Calculated properties

We ran SG4 on orthorhombic AgNbSeS$_2$ (space group #36) (remark: doubtful: it includes the strain energy of another functional's geometry) and found that its E$_{mix}$ (ref. AgNbSe$_3$ and AgNbS$_3$, both Cmcm) is -3.068 meV/atom.